According to HSE06, ZnGaPS [R3m] has a calculated Eg (direct) of 2.90 eV and a calculated fundamental gap including spin–orbit effects of 2.75 eV.
At the r2SCAN+rVV10 level, R-3m RbTmO2 (10-14) on top of I4_1/amd TiO2 (101) shows a work of separation W_sep of 0.869 J/m2, a minimum distance across the interface d_min of 1.77 Å and an interface dipole of -2.10 eV.
At the r2SCAN+rVV10 level, P-3m1 SnS2(0001) on R-3m RbDyS2(10-14) shows a work of separation W_sep of 0.280 J/m2, a minimum distance across the interface d_min of 3.28 Å and an interface dipole of 0.565 eV.
At the r2SCAN+rVV10 with HSE06 band edges level, P6_3/mmc PtSb (10-10) on top of I4_1/a BaWO4 (001) (remark: this method failed a lab check: a barrier's change between two metals on one substrate) shows a barrier height ΦBn of 2.70 eV and a barrier height ΦBp of 3.52 eV.
At the a dielectric-dependent hybrid + spin-orbit coupling level, the interface of β-Al1.25In0.25Ga0.5O3 with β-AlIn0.5Ga0.5O3, (001) orientation, at the in-plane lattice constant of β-Al1.25In0.25Ga0.5O3 shows a conduction band step from β-Al1.25In0.25Ga0.5O3 to β-AlIn0.5Ga0.5O3 of -0.514 eV, a calculated band gap Eg of β-Al1.25In0.25Ga0.5O3 of 6.00 eV and a calculated band gap Eg of β-AlIn0.5Ga0.5O3 of 5.14 eV.
According to r2SCAN+rVV10 with HSE06 band edges, the P6_3/mmc MnTe (0001)/Pnma BaCu2S2 (100) interface, coincidence cell 3 has a valence band step from BaCu2S2 to MnTe of 0.187 eV and a conduction band step from BaCu2S2 to MnTe of -0.780 eV.
According to r2SCAN+rVV10, C2/m MgV2O6 (10-1) on top of Fd-3m Si (110), coincidence cell 4 has a work of separation W_sep of 1.51 J/m2, a minimum distance across the interface d_min of 1.66 Å and an interface dipole of -0.0792 eV.
At the r2SCAN+rVV10 with HSE06 band edges level, the F-43m AlSb (110)/P6_3/m Ba4Ta2O9 (0001) interface shows a valence band step from Ba4Ta2O9 to AlSb of 2.08 eV and a conduction band step from Ba4Ta2O9 to AlSb of -1.96 eV.
According to r2SCAN with hybrid band edges, amorphous Al0.8Zr0.2O1.6 on top of 4H-SiC (remark: a learned potential made the glass) has a valence band offset (VBO, barrier for holes) of 2.56 eV.
At the r2SCAN+rVV10 level, Pm-3n V3Sb (110) on top of P4/mmm TiAl (101) shows a work of separation W_sep of 4.12 J/m2, a minimum distance across the interface d_min of 2.30 Å and a contact potential difference V_CPD of -0.565 eV.
At the r2SCAN+rVV10 level, Pbcn W2C (010) on top of P2/c InTaO4 (010) shows a minimum distance across the interface d_min of 2.13 Å and an interface dipole of 0.780 eV.
According to r2SCAN+rVV10, Pnma PdGe(011) on R-3m Y2C(10-14), fit 2 has a work of separation W_sep of 2.24 J/m2, a minimum distance across the interface d_min of 1.98 Å and a contact potential difference V_CPD of 1.76 eV.
At the r2SCAN+rVV10 level, C2/c GdNbO4 (22-1) on top of Fd-3m Si (111) shows a minimum distance across the interface d_min of 1.70 Å.
According to r2SCAN+rVV10, P31c Si3N4 (10-10) on top of I4/mmm Ca4Sb2O (001) has a work of separation W_sep of 1.76 J/m2, a minimum distance across the interface d_min of 2.27 Å and an interface dipole of 0.286 eV.
According to r2SCAN+rVV10, F-43m GaP (110) on top of R-3m Ba3P2O8 (0001) has a work of separation W_sep of 0.219 J/m2, a minimum distance across the interface d_min of 3.45 Å and an interface dipole of 0.358 eV.
At the r2SCAN+rVV10 level, P-4m2 HgCdTe2 (100) [zincblende (110)] on top of P-4m2 InGaP2 (100) [zincblende (110)], coincidence cell 2 shows a work of separation W_sep of 0.595 J/m2, a minimum distance across the interface d_min of 2.40 Å and an interface dipole of 0.220 eV.
At the r2SCAN+rVV10 level, P63/mmc C(0001) on Pnma SrH2(001) shows a minimum distance across the interface d_min of 3.00 Å and an interface dipole of -0.105 eV.
According to r2SCAN+rVV10, R32 Ni3S2 (21-31) on top of Cmcm BaCu4S3 (011) has a minimum distance across the interface d_min of 2.19 Å and an interface dipole of 0.812 eV.
At the r2SCAN+rVV10 with HSE06 band edges level, the F-43m LiZnN (110)/Fm-3m ZrO2 (110) interface shows a valence band step from ZrO2 to LiZnN of 1.90 eV and a conduction band step from ZrO2 to LiZnN of -1.19 eV.
According to r2SCAN+rVV10 with HSE06 band edges, the P4/nmm TmOI (001)/I-42d CuGaSe2 (110) interface (remark: 4f levels left out) has a valence band step from CuGaSe2 to TmOI of -0.963 eV and a conduction band step from CuGaSe2 to TmOI of 1.69 eV.
According to r2SCAN+rVV10, P-3m1 BaMg2P2 (0001) on top of Pmc2_1 AlGaN2 (100) [wurtzite (11-20)] has a work of separation W_sep of 1.67 J/m2, a minimum distance across the interface d_min of 2.00 Å and an interface dipole of -1.73 eV.
At the r2SCAN+rVV10 level, Fm-3m Au(111) on I41/a CaMoO4(101), fit 2 (remark: this method failed a lab check: work of separation) shows a work of separation W_sep of 0.581 J/m2.
At the r2SCAN+rVV10 level, I4/mcm Ta2Ni (110) on top of Pm-3m LaMg (111) shows a work of separation W_sep of 3.27 J/m2, a minimum distance across the interface d_min of 2.85 Å and a contact potential difference V_CPD of 1.53 eV.
According to r2SCAN+rVV10 with HSE06 band edges, the R-3c Fe2O3 (10-11)/Fm-3m TmN (100) interface (remark: 4f levels left out) has a valence band step from TmN to Fe2O3 of -2.21 eV and a conduction band step from TmN to Fe2O3 of 0.299 eV.